We ran rev-vdW-DF2 on the CH₂CHCCH₂O* + O* → CHCHCCH₂O* + OH* step on the (101̄1) surface of Ru (remark: not checked against measurements) and found that its reaction energy (each species adsorbed separately) is 0.35 eV.
When the elementary step CH₂CCCHCH₂CHC* + * → CCHCH₂CHC* + CH₂C* on Ir(111) is calculated with r²SCAN+rVV10//rev-vdW-DF2 (remark: not checked against measurements), the reaction energy (each species adsorbed separately) is -1.16 eV.
We ran rev-vdW-DF2 on the reaction CHCC* → CH* + C2* on Co/Si-terminated CoSi2(110) (remark: not checked against measurements) and found that its reaction energy (each species adsorbed separately) is 0.50 eV.
We ran optB88-vdW//rev-vdW-DF2 on the reaction IrF6* + AlH3* → IrF5* + AlH3F* on Al/Ir-terminated IrAl(110) (remark: this method puts whole depositions too far uphill; the surface itself rearranges; a bond is so stretched that an adsorbate may be little more than its pieces) and found that its reaction energy (each species adsorbed separately) is -3.23 eV.
When the etch step (*Ge)2SiF2 + H(g) → (*Ge)SiHF2 + *Ge• (H• breaking the Si-Ge back bond, from the Si side; once the site has reacted with 1 F2) on 2×1-reconstructed Si₀.₅Ge₀.₅(100) surface, one F per dimer atom (starting geometry around one Si atom: Si-F bonds of 1.58 and 1.59 Å, Si-Ge bonds of 2.37 and 2.37 Å, in a cell of 1.22 nm²) is calculated with HSE06-D3(BJ)//r²SCAN+rVV10 (remark: not checked against measurements; its electronic state is in doubt; one random arrangement of the alloy), the reaction energy (from the separated reactants to the product) is -1.37 eV and the reaction energy (from the separated reactants to the product, at the best site found) is -1.44 eV.
We ran rev-vdW-DF2 on the reaction Ir(CH2CHCH2)* → Ir(CH2CHCH)* + H* on Si-terminated IrSi(011) (axes b < a < c) (remark: this method puts whole depositions too far uphill) and found that its reaction energy (each species adsorbed separately) is 0.52 eV.
When the reaction SiMe2(nBu)(NMe2) → C8H20NSi* + H* (by C-H scission, on the surface's metal atoms; SiMe2(nBu)(NMe2) = butyl(dimethylamino)dimethylsilane) on clean (100)-oriented TiN surface (lateral cell area: 1.16 nm²) is calculated with rev-vdW-DF2//r²SCAN+rVV10 (remark: not checked against measurements), the reaction energy (from the separated reactants to the adsorbed products) is -0.84 eV.
When the reaction Si-H* + B2H6 → Si-B2H5* + H2 on Si(100)-(2×1), with one H on each dimer atom (1.18 nm² cell) is calculated with HSE06-D3(BJ)//r²SCAN+rVV10 (remark: not checked against measurements; other bonds change too; the gaseous product is hardly bound there), the reaction energy (from the separated reactants to the adsorbed products) is 1.00 eV.
We ran RPBE//r²SCAN+rVV10 on the reaction O-Hf(NEtMe)3* + H → O-Hf(NEtMe)2* + HNEtMe (ligand's removal by a hydrogen atom; following O-H* + Hf(NEtMe)4 → O-Hf(NEtMe)3* + HNEtMe; the grafted Hf is bonded to one O and one OH of the surface) on α-cristobalite SiO₂(101) terminated by 4.9 non-geminal single silanol groups per nm² (1.63 nm² slab cell) (remark: not checked against measurements) and found that its reaction energy (from the separated reactants to the separated products) is -0.86 eV.
We ran r²SCAN+rVV10 on the reaction Hf-O + H2O → Hf-OH + H-O of one molecule with one Hf-O bond in HfO₂ in the amorphous state (one representative scissile bond (2.21 Å), attacked Hf centre bound to 6 O, leaving-group O bound to 4 Hf at 92°, 97° and 121° to the scissile bond) (remark: this method missed its lab check on reaction energies; a learned potential made the glass; other bonds change too; the search is unsure in glasses with a metal) and found that its reaction energy (from the free gas and the empty glass, negative if favourable) is 1.01 eV.
We ran r²SCAN+rVV10 on the reaction O-H* + (O)2Hf(NEtMe)2* → (O)3Hf(NEtMe)* + HNEtMe (later ligand exchange; following O-H* + Hf(NEtMe)4 → O-Hf(NEtMe)3* + HNEtMe and then O-H* + O-Hf(NEtMe)3* → (O)2Hf(NEtMe)2* + HNEtMe; the grafted Hf is bonded to two O and one OH of the surface) on hydroxyl-terminated α-Al₂O₃(0001), 15.3 bridging OH per nm² (1.37 nm² slab cell) (remark: not checked against measurements) and found that its reaction energy (to the separated products) is 0.10 eV, its reaction energy (to the adsorbed products, before desorption) is -0.91 eV and its desorption energy of the gaseous product is 1.00 eV.
When the *TaNBr₃ + *H → *TaNBr₂ + *HBr step over N-terminated ε-phase TaN(101̄1) is calculated with rev-vdW-DF2 (remark: this method puts whole depositions too far uphill), the reaction energy (each species adsorbed separately) is 2.08 eV.